Calculated properties

Q: What does r²SCAN give for monoclinic Ag$_4$SiGeSe$_5$S (Cm)?
A: The computed energy band gap is 0.00 eV.

Q: What does r²SCAN give for coesite (silicon(IV) oxide) (C2/c) (under biaxial strain of +2.4% in the (100) plane, other dimensions fixed)?
A: The lowest optical phonon frequency at Γ (imaginary shown as negative) is 79.08 cm⁻¹, the mean high-frequency relative permittivity is 2.503 and the mean long-wavelength refractive index is 1.582.
When unstrained SiO2 (amorphous) is measured, the electronic permittivity is 2.098 (extrapolated from visible refractive index, refractive index dispersion). When unstrained SiO2 (coesite, monoclinic, C2/c) is measured, the refractive index is 1.599 (at 589 nm).

Q: What does PBEsol give for cubic Ca$_2$AgIn (Fm$\bar{3}$m)?
A: The density of states within about 0.2 eV of the Fermi energy is 0.644 states/eV per atom, the Fermi velocity averaged over the Fermi surface is 6.606 10⁵ m/s, the VRH shear modulus G is 19.11 GPa, the Young's modulus (Voigt–Reuss–Hill average) is 49.62 GPa, the elastic stiffness coefficient c$_{11}$ is 51.63 GPa and the elastic stiffness coefficient c$_{12}$ is 35.64 GPa.

Task: estimate the r²SCAN result for orthorhombic Na$_2$LiTlI$_4$ (Cmmm) (under biaxial strain of +1% in the (010) plane, other dimensions fixed).
Answer: mean nearest-neighbor separation 3.177 Å, minimum distance from Tl to its nearest neighbors 3.458 Å and longest Tl–X distance (X = first-shell neighbor) 3.483 Å

Task: estimate the r²SCAN result for tetragonal Ga$_3$P$_2$As (I$\bar{4}$m2).
Answer: volumetric mass density 4.554 g/cc, mean nearest-neighbor separation 2.381 Å, lattice constant a 3.905 Å, c lattice constant 16.55 Å and average nearest-neighbor distance at the 4-coordinate Ga site 2.391 Å

Task: estimate the HSE06 result for VSnTaS6 (P3m1).
Answer: density of states within about 0.2 eV of the Fermi energy 0.242 states/eV per atom, spin polarization near the Fermi level 35.54 % and maximum local spin moment 1.189 μB

Q: What does r²SCAN give for tetragonal MgScTa (I4mm) (constrained to the MgScZr lattice)?
A: The density of states within about 0.2 eV of the Fermi energy is 0.847 states/eV per atom, the Fermi velocity averaged over the Fermi surface is 3.194 10⁵ m/s, the direction-averaged Drude plasma frequency is 3.318 eV, the in-plane Drude plasma frequency is 3.905 eV, the c-axis Drude plasma frequency is 1.589 eV and the ρ × λ (directional average) is 16.58 10⁻¹⁶ Ω m².

Task: estimate the r²SCAN result for orthorhombic GaTeS (Cmcm) (pressure: 4.5 GPa).
Answer: density of states within about 0.2 eV of the Fermi energy 0.285 states/eV per atom

Q: What does r²SCAN give for SrCAs2 (R-3m)?
A: The lowest optical phonon frequency at Γ (imaginary shown as negative) is 78.03 cm⁻¹.

Q: What does HISS give for cubic MgScZnSn (F$\bar{4}$3m)?
A: The density of states within about 0.2 eV of the Fermi energy is 0.565 states/eV per atom and the Fermi velocity averaged over the Fermi surface is 6.778 10⁵ m/s.

Task: estimate the evGW0@r2SCAN result for orthorhombic MgZnSSe (Pmm2).
Answer: computed minimum direct energy gap 3.826 eV

Q: What does PBEsol give for monoclinic C4 K1 Na1 Pt2 Rb2 (Cm, #8)?
A: The VRH shear modulus G is 17.00 GPa, the Young's modulus (Voigt–Reuss–Hill average) is 44.85 GPa, the frequency of the highest optical mode at Γ in the computed cell is 1805 cm⁻¹, the mixing enthalpy with respect to P3m1 RbKPtC$_2$ and P3m1 RbNaPtC$_2$ is -0.361 meV atom⁻¹, the Poisson's ratio from the Hill-averaged bulk and shear moduli is 0.319 and the polycrystalline longitudinal sound velocity is 3.689 km/s.

Q: What does LDA (VWN) give for orthorhombic Hf$_6$Mo$_3$TlIn$_2$ (Cmmm) (remark: doubtful: it includes the strain energy of another functional's geometry)?
A: The mixing enthalpy with respect to P4/mmm Hf$_2$MoIn and P4/mmm Hf$_2$MoTl is 1.036 meV atom⁻¹.

Task: estimate the PBEsol+SOC result for tetragonal BaLaRuO$_4$ (I4mm).
Answer: total magnetic moment per atom 0.07 μB/atom

Q: What does PBEsol give for rhombohedral La$_2$AlInO$_6$ (R$\bar{3}$) (remark: doubtful)?
A: The hole effective mass m$_h$* harmonically averaged over directions is 1.502 m0.

Q: What does PBEsol give for Sr2CuInO3S (P4/nmm) (-0.8% biaxial strain in the (001) plane)?
A: The lowest optical phonon frequency at Γ (imaginary shown as negative) is -48.36 cm⁻¹.

Q: What does evGW0@PBEsol give for orthorhombic HfO$_2$ (hafnium(IV) oxide) (Pmn2$_1$) (shear strain of +2.25% between the [100] and [010] directions)?
A: The computed minimum direct energy gap is 6.109 eV.
As measured, unstrained HfO2 (phase not stated) has a smallest direct gap of 5.9 eV.

Task: estimate the PBEsol result for tetragonal Ir$_2$MgAl (P4/mmm).
Answer: bulk modulus B 193 GPa

Task: estimate the SevenNet-0 (machine-learned potential) result for rhombohedral Zr$_3$BN (R32).
Answer: bulk modulus B 146 GPa

Q: What does SevenNet-0 (machine-learned potential) give for rhombohedral MgHfO$_3$ (magnesium hafnate) (R$\bar{3}$) (remark: without LO-TO splitting)?
A: The maximum zone-center phonon frequency (no LO-TO splitting) is 626 cm⁻¹.

Task: estimate the rVV10 result for monoclinic TiSSe (P2$_1$/m).
Answer: cell volume per atom 21.1 A^3/atom

Q: What does MS-B86bl give for TiP-type hafnium monophosphide (P6$_3$/mmc)?
A: The ΔE$_f$ is -1.30 eV per atom.

Task: estimate the r²SCAN result for MgMoSe4 (P2/c).
Answer: density of states within about 0.4 eV of the Fermi energy 0.366 states/eV per atom

Task: estimate the r2SCANh result for GaAl3P3Sb (Cm).
Answer: computed minimum direct energy gap 1.117 eV

Task: estimate the PBEsol result for Cs4Pt2S2TeSe (Cm).
Answer: cell volume per atom 31.0 A^3/atom

Task: estimate the r2SCAN+D3(BJ) result for KMg4P3 (R-3m).
Answer: total (electronic + ionic) dielectric constant 11.2

Q: What does optB88-vdW give for rhombohedral Pb$_5$S$_4$Se (R3m)?
A: The computed energy band gap is 1.39 eV.

Q: What does optB86b-vdW give for rhombohedral LaNiSi$_2$ (R$\bar{3}$m)?
A: The density of states within about 0.2 eV of the Fermi energy is 0.400 states/eV per atom and the Fermi velocity averaged over the Fermi surface is 5.251 10⁵ m/s.

Q: What does optPBE-vdW give for BaN6 (Fddd)?
A: The computed energy band gap is 3.68 eV.

Task: estimate the SevenNet-0 (machine-learned potential) result for tetragonal Ba$_3$Bi$_2$O$_5$Se (P4/mmm) (remark: without LO-TO splitting).
Answer: maximum zone-center phonon frequency (no LO-TO splitting) 491 cm⁻¹

Task: estimate the mBEEF result for cubic Nb$_3$Rh (Fm$\bar{3}$m).
Answer: density of states within about 0.2 eV of the Fermi energy 0.582 states/eV per atom and Fermi velocity averaged over the Fermi surface 3.889 10⁵ m/s

Q: What does r2SCAN+D3(BJ) give for monoclinic AsSI (arsenic sulfoiodide) (P2$_1$/m) (constrained to the AsSBr lattice)?
A: The lowest optical phonon frequency at Γ (imaginary shown as negative) is 45.76 cm⁻¹.